DFT results

Calculations on InAlO3 in C2/m with WC (remark: doubtful: it includes the strain energy of another functional's geometry) yield an E$_{form}$ of -2.3 eV per atom.
With optB88-vdW, we obtain for AuSb2GaSe5 in P3m1 an E$_{form}$ of -0.2 eV per atom.
Calculations on monoclinic Cd$_{3}$Ga$_{2}$SiO$_{8}$ in Cm, no. 8 with SevenNet-0 (machine-learned potential) yield an E$_{form}$ of -1.5 eV per atom.
With PET-MAD-S 1.6 (machine-learned potential), we obtain for monoclinic Zn$_{3}$SeTe$_{2}$ in C2/m, no. 12 an E$_{form}$ of -0.3 eV per atom.
Calculations on orthorhombic ordered In$_{0.5}$Ga$_{0.5}$Se$_{0.75}$Te$_{0.25}$ in Fmm2, no. 42 with PET-OMat-S (machine-learned potential) yield an E$_{form}$ of -0.4 eV per atom.
Calculations on gamma-Ca$_{2}$SiO$_{4}$ with r²SCAN yield an E$_{form}$ of -3.4 eV per atom. Measurements on it find a formation enthalpy of -554 kcal/mol (Ca-olivine).
With r2SCAN+D3(BJ)-ATM, we obtain for hexagonal WTiO$_{4}$ in P$\bar{6}$m2, no. 187 an E$_{form}$ of -2.4 eV per atom.
Calculations on Sn3MgO4 in R3m with LDA yield an E$_{form}$ of -1.5 eV per atom.
Calculations on orthorhombic ordered Ba$_{0.5}$Sr$_{0.5}$RuO$_{3}$ in Imm2, no. 44 with PBEsol yield an E$_{form}$ of -1.9 eV per atom.
With rSCAN, we obtain for orthorhombic TiVSiGe in Pmm2, no. 25 an E$_{form}$ of -0.3 eV per atom.
Calculations on tetragonal PrScAgZn in P4mm, no. 99 with SevenNet-l3i5 (machine-learned potential) (remark: doubtful: it relaxed to a cell whose proportions differ from the given one's by over 8%) yield an E$_{form}$ of -0.3 eV per atom.
With vdW-DF-cx, we obtain for ScInO3 in R32 (remark: doubtful: it includes the strain energy of another functional's geometry) an E$_{form}$ of -2.7 eV per atom.